compound; symmetry; system; method; remark; result; observed
Mn-Co-Pt-Ni compound Mn2CoPtNi8; P2/m; aluminum atom occupying a nickel lattice site (Al_Ni) (site 2 of 5), 6.25% Al doping; LDA; -; "D(E) averaged from about 0.4 eV below to about 0.4 eV above EF 1.421 states/eV per atom; spin polarisation near the Fermi level -8.60 %; net magnetic moment of the simulation cell (spin only) 22.07 Bohr magnetons; highest spin moment of any atom 3.082 Bohr magnetons"; -
Ti-Mo compound TiMo; Pmmn; -; GGA-PBEsol; -; formation energy -0.09 eV atom⁻¹; -
Al1 In1 P1 Sb1; P3m1; neutral antimony antisite on the indium site (Sb_In), cell size N_atoms = 36; r2SCAN+SOC; -; D(E) averaged from about 0.4 eV below to about 0.4 eV above EF 0.090 states/eV per atom; -
Sr-Fe-Sn compound SrFeSn3; Fmm2; -; BEEF-vdW; -; magnetic moment per atom 0.31 μ_B/atom; -
macedonite (PbTiO3); -; germanium atom occupying an oxygen lattice site (Ge_O) (1-fold site), on 1 of 18 sublattice sites; GGA-PBEsol; -; "net magnetic moment of the simulation cell (spin only) 2 Bohr magnetons; highest spin moment of any atom 0.440 Bohr magnetons"; -
francium silver fluoride Fr2AgF6; Fm-3m; neutral copper at an interstitial site (Cu_i), cell size N_atoms = 36; r2SCAN-L; doubtful: the run may have ended in a false, metastable or unconverged electronic or spin state; "spin polarisation near the Fermi level -13.49 %; net magnetic moment of the simulation cell (spin only) 0.950 Bohr magnetons; highest spin moment of any atom 1.069 Bohr magnetons"; -
silver chromium tantalum sulfide Ag2Cr3TaS8; P2/m; -; SOGGA; not the ground state; theoretical energy separation between the highest filled and lowest empty states 0.000 eV; -
WMo3S4Te4; P-6m2; neutral Mo vacancy (next to 6 Te), 48-atom cell; BEEF-vdW; -; "net magnetic moment of the simulation cell (spin only) 0.003 Bohr magnetons; highest spin moment of any atom 0.000 Bohr magnetons"; -
La-Rh-Pt-Sn compound La3Rh2PtSn3; P31m; neutral tin antisite on the rhodium site (Sn_Rh), 27-atom supercell, elemental reference states; PET-MAD-S 1.6 (machine-learned potential); -; ΔEf 0.93 eV; -
barium tungsten oxide BaWO4; C2/c; iridium atom occupying a tungsten lattice site (Ir_W), on 1 of 4 sublattice sites; GGA-PBEsol; -; "net magnetic moment of the simulation cell (spin only) 1 Bohr magnetons; highest spin moment of any atom 0.364 Bohr magnetons"; -
Mo1 Se2 Te2 Ti1; P3m1; iodine atom occupying a tellurium lattice site (I_Te) (next to 3 Mo), 25% I doping; optB88-vdW; -; D(E) averaged from about 0.4 eV below to about 0.4 eV above EF 0.662 states/eV per atom; -
plutonium nickel carbide PuNiC2; Amm2; (010) facet, 9.0 Å thin film; PBEsol+SOC; -; surface energy 2.31 J/m²; -
Mg-Rh-Pt compound Mg6Rh2Pt; P-3m1; zinc atom occupying a platinum lattice site (Zn_Pt), on 1 of 4 sublattice sites; OFR2; -; D(E) averaged from about 0.4 eV below to about 0.4 eV above EF 0.384 states/eV per atom; -
Al3InPAsSb2; Amm2; -; PET-OMat-S (machine-learned potential); -; formation energy -0.24 eV atom⁻¹; -
copper gallium phosphide Cu4GaP10; R3m; neutral copper monovacancy (V_Cu) (6-fold site), cell size N_atoms = 30; r²SCAN; -; D(E) averaged from about 0.4 eV below to about 0.4 eV above EF 0.368 states/eV per atom; -
Hf1 Pt2 S3 Se3; Cm; 2D sheet, 1 ML; SCAN+rVV10; doubtful; VBM depth below vacuum 5.79 eV; -
platinum palladium arsenide PtPd5As; P4/mmm; gallium atom occupying an arsenic lattice site (Ga_As), on 1 of 4 sublattice sites; r²SCAN; -; "cell length a 3.954 Å; unit cell dimension c 6.994 Å; mean distance between the dopant and its 8 nearest neighbours 2.492 Å; change in cell volume per atom -0.173 %"; -
Ba-In-Sn compound Ba5In2Sn; Fmmm; gallium atom occupying a tin lattice site (Ga_Sn), on 1 of 4 sublattice sites; HSE06; -; energy of substitution 1.31 eV; -
Ni-Cu-Al compound Ni2CuAl4; I4/mmm; -; HSE06; -; D(E) averaged from about 0.4 eV below to about 0.4 eV above EF 0.294 states/eV per atom; -
BaCd; -; (110) film, about 9 Å thick, with Ca for the outermost Ba; r²SCAN; -; theoretical energy band gap 0.00 eV; -
FeCo4Ga3; R-3m; Ir substituting for Co (8-fold site), 1 in 16; GGA-PBEsol; -; energy of substitution 0.06 eV; -
H4 Hf1 S4 Zr1; C2/m; -; r2SCAN+D3(BJ); -; theoretical energy band gap 1.49 eV; -
MgV2O5; Cmcm; -; GGA-PBEsol; -; highest spin moment of any atom 0.739 Bohr magnetons; -
Mg2 O4 Si1; Fd-3m; strontium atom occupying a magnesium lattice site (Sr_Mg), on 1 of 8 sublattice sites; HSE06; -; "cell length a 8.231 Å; mean distance between the dopant and its 6 nearest neighbours 2.300 Å; change in cell volume per atom 6.499 %"; -
MgYSc2Zn4; R-3m; (10-10) surface, 6.8 Å film; GGA-PBEsol; -; E_vac − EF 3.50 eV; -
magnesium yttrium copper germanide Mg3Y3CuGe2; P-62m; (10-10) facet, 18.6 Å thin film; r2SCAN+D3(BJ); -; E_vac − EF 3.00 eV; -
Cd3SnSe4; P4/mmm; neutral Sn-on-Cd antisite (site 2 of 2), 32-atom cell; GGA-PBEsol; -; D(E) averaged from about 0.4 eV below to about 0.4 eV above EF 0.183 states/eV per atom; -
Mg-La-Ir-Rh compound Mg4La2IrRh; Amm2; calcium atom occupying a magnesium lattice site (Ca_Mg) (next to 2 Ir, 5 La, 4 Mg and 1 Rh), on 1 of 12 sublattice sites; SCAN+rVV10; doubtful: it includes the strain energy of another functional's geometry; energy of substitution 0.57 eV; -
C2 P2 Ti1 V3(11-20) surface; P3m1; 4.6 Å thin film; HSEsol; -; E_vac − EF 4.54 eV; -
Pb4 S1 Se3; P-1; tellurium atom occupying a sulfur lattice site (Te_S), on 1 of 4 sublattice sites; GGA-PBEsol; -; energy of substitution 0.53 eV; -
zinc telluride ZnTe; R-3m; -; rSCAN; doubtful; electron effective mass m* 0.17 m₀; ZnTe (phase not stated): electron mass = 0.122 m_e (3.5 K, cyclotron resonance)
barium nickel gold phosphide BaNiAuP; P4/nmm; -; optB86b-vdW; doubtful: it includes the strain energy of another functional's geometry; formation energy -0.75 eV atom⁻¹; -